Calculated properties

Within r2SCAN, the structure with 4 atomic layers of rocksalt TiC (001) sandwiched between hcp ruthenium (0001) leads (stacking sequence from the bottom, 15:10:15 surface-cell match, coherency strain at most 1.8%, relative azimuthal rotation of close-packed rows between neighbours 4° then 4°) (remark: an idealized interface) is found to have an interface spacing between TiC and the top Ru of 2.09 Å, a shortest C-Ru distance across the top TiC/Ru interface of 2.05 Å and a shortest Ti-Ru distance across the top TiC/Ru interface of 2.46 Å.
An O atom (bonded to H and C, and to Ga of the surface) of intact adsorbed MeOH on bare GaAs (110) substrate (adsorbed at a surface density of 0.74 × 10¹⁴ per cm²) was studied in r2SCAN on r2SCAN+rVV10 geometries, where its ground-state Bader charge of O equals -1.25 e, its net Bader charge of the core-ionized oxygen atom, core-hole charge included equals -0.81 e and its increase in the adsorbate's Bader electron population with the core hole (an overestimate of the charge transfer) equals 0.28.
Within LDA, the polar Pca2₁ phase of Hf₀.₅Zr₀.₅O₂ with 6.25 cat.% Sr and compensating vacancies on 3.12% of O sites ((111) film, -2% biaxial strain, Hf₁₅Zr₁₅Sr₂O₆₂ SQS cell, single domain, axis 1 = long axis, axis 3 ∥ P (fluorite reference)) (remark: not checked against measurements) is found to have an elastic stiffness coefficient c11 (Voigt notation) of 388 GPa, an elastic stiffness coefficient c22 (Voigt notation) of 378 GPa, an elastic stiffness coefficient c33 (Voigt notation) of 375 GPa, an elastic stiffness coefficient c23 (Voigt notation) of 135 GPa, an elastic stiffness coefficient c13 (Voigt notation) of 149 GPa and an elastic stiffness coefficient c12 (Voigt notation) of 175 GPa.
Within PBE0-D3(BJ)//ωB97X-D3(BJ), gaseous GeClBr (name: bromochlorogermylene) (remark: not checked against measurements) is found to have an IP_ad of 9.76 eV, a VEA of 1.31 eV, an EA_ad of 1.57 eV and a VDE (anion) of 1.75 eV.
An O atom (bonded to 1 In and 3 Zn at 1.97 to 2.16 Å) (the lower in coupling of 2 such) in amorphous In-Zn-O with In:Zn = 1:3 (non-defective cell, melt-quench realization 3) was studied in r2SCAN with semicore states (remark: such values missed their lab check; a learned potential made the glass), where its ¹⁷O NMR quadrupolar coupling parameter C_Q equals -2.39 MHz.
The V_O–C_O center in α-aluminum(III) oxide (charge -1, spin 1/2, about C1 symmetry, nucleus: Al with 5 O at 1.85 to 1.99 Å, 3.27 Å from the atom with the most spin) was studied in HSE06 (remark: the isotropic part lacks core polarization), where its isotropic hyperfine parameter a for ²⁷Al equals 206 MHz and its ²⁷Al anisotropic hyperfine constant b (A∥ = a + 2b) equals 12.2 MHz.
octafluorocyclobutane adsorbed on amorphous HfO2 with 6.7 OH per nm² (molecular adsorbate, areal density 0.84 nm⁻²) was studied in HSE06-D3//r2SCAN+rVV10 (remark: not checked against measurements; one small patch, and a learned potential made the glass), where its binding energy to the surface (negative if bound) equals -0.55 eV.
Within ωB97M-V//r2SCAN+rVV10, the reaction Ge2H6(g) + H* → GeH3* + GeH4(g) (exchange with a surface group; the molecule's Ge atom gives one of its own H atoms to the leaving group, and takes the surface's) at a surface Si atom on biaxially strained H-covered Si(001)-(2×1), ε = −1.5% (surface supercell of 2.29 nm²) (remark: not checked against measurements) is found to have an energy of adsorption before reaction, with negative values for bound states of -0.47 eV, an energy of reaction between isolated reactants and isolated products of -0.16 eV, a reaction energy excluding product desorption (separated reactants to adsorbed products) of -0.36 eV and an E_des (product) of 0.20 eV.